Simulation summary

monoclinic Rh5Pt7 (C2/m, monoclinic), substitutional Ir impurity at the Pt site (Ir_{Pt}) (next to 6 Pt and 6 Rh), sublattice concentration 1/21 by DFT-HSE06 -> electronic DOS in a window of about ±0.4 eV centered on the Fermi energy 1.106 states/eV per atom
cubic TiIrAl3 (Pm-3m, cubic), neutral H interstitial (H_{i}), supercell size: 30 atoms, reference: pure elements by DFT-PBEsol -> defect formation energy 0.7 eV
PdPt5Cu4 (P2/m) by PET-OMat-S (machine-learned potential) -> polycrystalline transverse sound velocity 2.059 km s⁻¹, Debye temperature from elastic wave velocities 284.2 K
tetragonal Cd5S2Se3 (I-4m2, tetragonal) by DFT-r2SCAN -> enthalpy of formation -0.8 eV atom⁻¹
rhombohedral Sc3O(10-10) slab (R-3c, rhombohedral), t_film = 4.8 Å by DFT-r2SCAN -> avg. NN distance r_NN 2.113 Å, vertical distance between the film's topmost and bottommost nuclei 3.709 Å, min. internuclear distance 1.989 Å
orthorhombic Cd3HgO4 (Pmmm, orthorhombic) by r2SCAN+D3(BJ) -> cell volume per atom 13 Å^3/atom
monoclinic MgBrAt (C2/m, monoclinic) by DFT (LDA) (remark: doubtful) -> hole effective mass m_h* harmonically averaged over directions 0.638 m_0
tetragonal YMnFeSi2(100) slab (I-4m2, tetragonal), t_film = 5.8 Å by DFT-r2SCAN (remark: doubtful) -> workfunction 4.1 eV
tetragonal Ir3CuZn4(100) slab (I4/mmm, tetragonal), t_film = 8.4 Å by DFT-PBEsol -> electronic DOS in a window of about ±0.2 eV centered on the Fermi energy 0.549 states/eV per atom
monoclinic Ru4NiAl3Ge2 (C2/m, monoclinic) by DFT-r2SCAN -> enthalpy of formation -0.6 eV atom⁻¹
rhombohedral Y2Ga3Al3 (R-3m, rhombohedral), neutral antisite Al on the Ga sublattice (Al_{Ga}), supercell size: 32 atoms, reference: pure elements by DFT-HSE06 (remark: doubtful: it includes the strain energy of another functional's geometry) -> defect formation energy 0.1 eV
pseudobrookite-type Sc2TiO5 by MACE-MPA-0 (machine-learned potential) -> enthalpy of formation -3.5 eV atom⁻¹
hexagonal Mn7P4 (P-6m2, hexagonal), neutral C interstitial (C_{i}), 33-atom supercell, P-rich conditions by PET-OMat-S (machine-learned potential) -> defect formation energy 1.9 eV
orthorhombic LaCoC2(010) slab (Amm2, orthorhombic), t_film = 11.3 Å by BEEF-vdW -> workfunction 3.4 eV
tetragonal CaZrIr2(110) slab (P4/mmm, tetragonal), t_film = 11.4 Å by HSE03 -> electronic DOS in a window of about ±0.2 eV centered on the Fermi energy 0.668 states/eV per atom
rhombohedral Mn2Fe2Co(10-11) slab (R-3m, rhombohedral), t_film = 6.3 Å by DFT-r2SCAN -> theoretical energy gap 0.0 eV